DFT results

Si(CH3)2(OH)–OSi(OH)3 in an aqueous environment, reactant state, dash marks the bond to be attacked by ωB97M-V/SMD//B3LYP-D4 => Wiberg bond index of the Si–O bond to the leaving group 0.69, IAO partial charge of the central Si 1.74 e, leaving O atom charge (IAO) -1.02 e, HOMO energy level (E_HOMO) -10.476 eV, LUMO energy (may be a diffuse state) 0.601 eV
gas-phase oxidative addition of H2 to IrCl(CO)2 to form IrH2Cl(CO)2 by r2SCAN-D4//ωB97X-D3(BJ) (remark: the same calculation in ωB97M-V missed its lab check on activation energies) => singlet TS enthalpy at 298 K with respect to the isolated reactants (step 2 of 2) -21.1 kJ mol⁻¹
amorphous In-Ga-Zn-O (In:Ga:Zn = 1:4:1), In atom (bonded to 6 O; 3.10 Å from the defect) at interstitial H (charge -1; as a hydroxyl; nearest metals Ga at 2.4 Å, Ga at 2.5 Å, Ga at 2.9 Å, In at 3.1 Å and Ga at 3.3 Å) by DFT-r2SCAN (remark: such values missed their lab check, which had only other elements; a learned potential made the glass; metals trap two of the electrons, and in HSE06 such forms are almost never as stable as charge +1) => ¹¹⁵In NMR quadrupolar coupling parameter C_Q 204 MHz, EFG tensor asymmetry 0.61
monoclinic HfO2 [P2_1/c, no. 14], N_i–N_i, charge -1, spin 1/2, about Ci symmetry, nucleus: N with 1 N at 1.16 Å and 3 Hf at 2.12 to 2.82 Å, part of the defect and with the most spin, mean of 2 alike by PBEsol on HSE06 geometries => a_iso(¹⁴N) 2.68 MHz, dipolar hyperfine coupling T of ¹⁴N (A∥ = A_iso + 2T) 17.3 MHz, CQ(¹⁴N) 3.20 MHz, integrated spin magnetization in the atom's Voronoi volume 0.327 electrons
OH- and NH-terminated β-Si3N4(0001) (6.0 OH/nm², 6.0 NH/nm²), reaction O-[C3H9Si]* + MoCl5 → O-MoCl4* + [C3H9Si]Cl at a full inhibitor layer of (dimethylamino)trimethylsilane (bound by SiMe3(NMe2) + H* → SiC3H9* + C2H7N; 2.0 per nm²), 10 Pa gas pressure, 1.50 nm² cell by transition-state theory on r2SCAN+rVV10 (remark: not checked against measurements; from a constrained structure, not a true saddle; the slab has a lower form; with estimated vibrations) => log₁₀ of the Arrhenius prefactor for the surface reaction starting from the adsorbed state, in s⁻¹, at 400 °C 12.2, log10 of the forward rate constant from the adsorbed state (s⁻¹) at 400 °C -3.4
alpha-quartz SiO2 [P3221], Pt on Si's site, in its lowest form at each charge by DFT-HSE06 (remark: the spin is unsure; the supercell may bias an open shell's anisotropy; not checked against measurements) => change in defect formation energy at -1.5% volumetric strain under hydrostatic deformation, charge state +1, Fermi level at the VBM -5 meV, change in defect formation energy at +1.5% volumetric strain under hydrostatic deformation, charge state +1, Fermi level at the VBM 15 meV, strain-induced shift in formation energy under -2% in-plane biaxial strain on (001), q = +1, EF = E_VBM -141 meV, strain-induced shift in formation energy under +2% in-plane biaxial strain on (001), q = +1, EF = E_VBM 186 meV, strain-induced shift in formation energy for the lowest-energy defect orientation, uniaxial stress along [100], -1% strain, q = +1, EF = E_VBM -59 meV, strain-induced shift in formation energy for the lowest-energy defect orientation, uniaxial stress along [100], +1% strain, q = +1, EF = E_VBM 0 meV
bare Cu(111), surface Cu atom (bonded to 9 Cu, and to N of the adsorbate; 0.2 Å above the adsorbate-free surface's top heavy atom; one of 2 alike) beside the adsorbed product of the step SiMe3(NMe2) → SiMe3* + NMe2*, coverage 1.14 per nm² by PBEsol ΔSCF on r2SCAN+rVV10 geometries (remark: its lab check passed, but had no case like this; the product may have lower forms) => Cu 2p3/2 binding energy (referenced to the Fermi level, calibrated to one measured line) 932.49 eV, Cu 2p3/2 core-level shift with respect to the substrate line -0.32 eV
α-Ti [P6_3/mmc, no. 194], v_Ti–Sn_Ti, at the lowest point of the migration energy curve by RPBE (remark: a rival form or path lies close; the same calculation in PBEsol missed its lab check) => defect relaxation volume -2.6 Å3
BN [F-43m, no. 216], Ta_B, neutral defect with 2 unpaired electrons, concentration 1 × 10²⁰ cm⁻³ by PBEsol (partly with r2SCAN force constants) + T-matrix and Boltzmann transport (remark: the same calculation in r2SCAN missed its lab check; leaves out scattering by the defect's spin or reorientation; rough, as a distortion around the defect is nearly unstable; the force constants are rough) => thermal conductivity (lattice part, 200 K) 353 W m-1 K-1, thermal conductivity (lattice part, 400 K) 288 W m-1 K-1, thermal conductivity (lattice part, 600 K) 246 W m-1 K-1
AsGaPd5 [P4/mmm, no. 123], cell and coordinates from the r²SCAN meta-GGA by r2SCAN + spin-orbit coupling + Boltzmann transport with a constant mean free path (remark: the same calculation in r2SCAN missed its lab check) => apparent charge-carrier density from the modulus of the mean Hall constant at 295 K 3.92 ×10²² cm⁻³, μH(295 K) per nm of mean free path 0.425 cm2/V·s
gaseous WCl5(SMe2)⁻, triplet, anion of: pentachloro(dimethyl sulfide)tungsten by ωB97X-D3(BJ) => θ_max(Cl–W–S) 180 °
rutile TiO2 with 1 Ti replaced by Al and 1 interstitial hydrogen in a supercell of 8 formula units, lowest-energy config. found, (110) film, ε_biaxial = +2%, SG P1 by r2SCAN+rVV10 (remark: not checked against measurements) => O weight at the valence band maximum (VBM) 0.98, Ti-projected weight of the conduction band edge 0.95, O-projected weight of the conduction band edge 0.05
gas-phase reaction WF6 + SiH3NHSiH3 → W(N(SiH3)2)F5 + HF, second reactant: a molecular model of an imide bridge; surface modeled: silicon nitride by ωB97X-D3(BJ) => activation entropy at 298 K and 1 bar relative to the separated reactants on the singlet surface -192.3 J/(mol K), ZPE correction to the singlet barrier height measured from the isolated reactants 2.8 kJ mol⁻¹
amorphous In-Ga-Zn-O (In:Ga:Zn = 2:1:2), Zn atom (bonded to 4 O; 2.99 Å from the defect) at an O vacancy holding one H (charge -1; as H on metal; the missing O was bonded to 2 In and 2 Zn; nearest metals In at 2.2 Å, In at 2.2 Å, Zn at 2.5 Å, Zn at 2.9 Å and Zn at 3.0 Å) by LAK on r2SCAN geometries (remark: such values missed their lab check; a learned potential made the glass; it may ionize in a larger cell; metals trap two of the electrons, and in HSE06 such forms are almost never as stable as charge +1; includes a lasting rearrangement of the glass) => zinc-67 quadrupolar coupling C_Q 25.8 MHz
Si0.5Ge0.5(100)-(2×1) with its dimer atoms each bearing one F, etch step F(g) → F (on its neighbour Ge), with none of the surface's bonds parted (the first reaction of F• near the Ge-Ge back bond of (*Ge)GeF3; once the site has reacted with 2 F2), A = 1.22 nm² per surface cell by r2SCAN+rVV10 (remark: its electronic state is in doubt; one random arrangement of the alloy; the product is barely a minimum) => change in zero-point energy from the separated reactants to the product 0.03 eV
gaseous CrOF⁻, quintet, anion of: fluorooxochromium by ωB97X-D3(BJ) => Cr–O distance 1.654 angstrom, Cr–F distance 1.877 angstrom, F–Cr–O interatomic angle 137 °
Si(CH3)3(N(C(CH3)(NCH3))(CH3))/Ru(0001) by rev-vdW-DF2 => adsorption zero-point energy difference, adsorbed minus free state -0.02 eV, net Bader charge of the adsorbate -0.43 e, work function change upon adsorption at one adsorbate per 1.59 nm² -1.13 eV, highest harmonic wavenumber of the adsorbate 3037 cm^-1
a Si dangling bond (backed by three Si) near the interface of HfO2/SiO2 on Si(001), 0.6 Å into the Si from interface 4, the lower (001) face of Si against SiO2, total charge 0, reaction: Si• + HF → Si-F + H by r2SCAN + transition-state theory with a kT/h prefactor (remark: one path at one site in one model; the released atom ends up bonded, not free; the reactants have a lower arrangement; not checked against measurements) => log10 of the zero-point-energy-corrected forward reaction frequency in Hz (s⁻¹) at 125 °C -1.5, log10 of the zero-point-energy-corrected forward reaction frequency in Hz (s⁻¹) at 400 °C 4.6
Pb (single atom) / free-standing pristine 1L 1T-SnS2 by rev-vdW-DF2 on r2SCAN+rVV10 geometries (remark: the same calculation in r2SCAN+rVV10 missed its lab check; may not be converged; the highest hop lies on one face, not in the crossing) => transition-state energy relative to the isolated atom, for passage through the sheet -0.81 eV
(2H)_O in low-density a-InGaZnO4 (density 5.24 g/cm³), over 8 sampled electron-trap-capable sites, EC − EF = 0 eV by HSE06 (relaxed in HSE06) (remark: a learned potential made the glass; not checked against measurements) => site fraction with stable q = +2 88 %, site fraction with stable q = +1 12 %
CH2CH2CH2CH2CH2 ring adsorbed on Mo(111) by optB88-vdW//rev-vdW-DF2 (remark: the same calculation in rev-vdW-DF2 missed its lab check) => adsorption energy, with more negative values meaning stronger binding -0.61 eV, formation energy with CH4(g) and H2(g) as reference states 2.87 eV
gaseous CuCp(N2), name: (cyclopentadienyl)(dinitrogen)copper by ωB97M-V without VV10//ωB97X-D3(BJ) (remark: not checked against measurements) => mean electronic polarisability at zero frequency 14.1 Å3
the gas-phase dissociative electron attachment e⁻ + AsMe2Ph → AsMePh + CH3⁻ by ωB97M-V//ωB97X-D3(BJ) (remark: not checked against measurements) => thermodynamic threshold (T = 0 K) 2.60 eV
Al2O3 [R-3c], cleavage on the (11-20) plane, corundum-type structure, cut between atomic planes 0.54 Å apart, with O outermost on both sides by DFT-r2SCAN => energy per unit area to pull the two half-crystals rigidly apart by 1.4 Å 4.927 J/m2, energy per unit area to pull the two half-crystals rigidly apart by 1.9 Å 5.557 J/m2, energy per unit area to pull the two half-crystals rigidly apart by 2.6 Å 5.908 J/m2, energy per unit area to pull the two half-crystals rigidly apart by 3.6 Å 6.046 J/m2, unrelaxed cleavage energy at full separation 6.073 J/m2